Computed values

With harmonic transition-state theory on r²SCAN+rVV10//rev-vdW-DF2, we obtain for the reaction Ir(acac)(CO)2* + O* → Ir(CH3C(O)CHC(CH2)O)(CO)2* + OH* on Ir(100) (acac: acetylacetonate) (remark: the same calculation in rev-vdW-DF2 missed its lab check on barriers; no saddle was found on the path) a log10 of the forward rate constant in s⁻¹ (200 °C, per site at unit coverages) of 5.1, a log10 of the forward rate constant in s⁻¹ (300 °C, per site at unit coverages) of 6.4, a log10 of the forward rate constant in s⁻¹ (400 °C, per site at unit coverages) of 7.3 and a log10 of the backward rate constant in s⁻¹ (300 °C, per site at unit coverages) of -2.9.
With harmonic transition-state theory on rev-vdW-DF2, we obtain for the reaction Hf(HN(CH3)2)(N(CH3)2)(NH2)* → Hf(N(CH3)2)(NH2)* + HN(CH3)2* on Hf/N-terminated HfN(100) (remark: this method missed its lab check on barriers; the barrier may be too low, as DFT didn't follow the whole path) a log10 of the forward rate constant in s⁻¹ (200 °C) of 6.9, a log10 of the forward rate constant in s⁻¹ (300 °C) of 8.0, a log10 of the forward rate constant in s⁻¹ (400 °C) of 8.8 and a log10 of the backward rate constant in s⁻¹ (300 °C, per site at unit coverages) of 7.1.
Calculations on the reaction Rh(EtCp)(CO)2* + O* → Rh(EtCp)(CO)* + CO2* on Rh(111) precovered with 7.6 O per nm² (supercell area of 1.57 nm²) with harmonic transition-state theory on optB88-vdW//rev-vdW-DF2 (remark: the same calculation in rev-vdW-DF2 missed its lab check on clean surfaces' barriers; the layer rearranges into a higher form than its reference, and a lower one may exist; the layer has a lower arrangement that the search missed; the search may have missed a lower arrangement of the layer; may be too fast, as any rise to the separated fragments isn't counted) yield a log10 of the forward rate constant in s⁻¹ (200 °C, per site at unit coverages) of 2.7, a log10 of the forward rate constant in s⁻¹ (300 °C, per site at unit coverages) of 4.4 and a log10 of the forward rate constant in s⁻¹ (400 °C, per site at unit coverages) of 5.6.
Calculations on the reaction Ru(acac)2(CO)2* → Ru(CH3C(O)CHC(CH2)O)(acac)(CO)2* + H* on Ru(0001) precovered with 3.8 NH per nm² (1.59 nm² cell, acac: acetylacetonate) with harmonic transition-state theory on r²SCAN+rVV10//rev-vdW-DF2 (remark: the same calculation in rev-vdW-DF2 missed its lab check on clean surfaces' barriers; may be too fast, as any rise to the separated fragments isn't counted) yield a log10 of the forward rate constant in s⁻¹ (200 °C) of 13.0, a log10 of the forward rate constant in s⁻¹ (300 °C) of 13.1 and a log10 of the forward rate constant in s⁻¹ (400 °C) of 13.1.